Calculated properties

LAK with a full core hole on r2SCAN geometries gives an O atom (neighbours Zn at 1.93 Å (which has 5 O), In at 2.12 Å (6 O), In at 2.15 Å (6 O), In at 2.27 Å (6 O)) in amorphous indium-zinc oxide (1:1 In:Zn) (melt-quench model no. 3, without defects, 1 eV smearing, energy calibration from the experimental ZnO peak position) (remark: not checked against measurements; a learned potential made the glass) an O K-edge XAS peak cross-section (1st of 3 peaks) of 0.94 Mb, an O K-edge XANES peak height (absolute cross section, 2nd of 3 peaks) of 0.85 Mb and an O K-edge XANES peak cross-section (peak 3 of 3) of 0.64 Mb.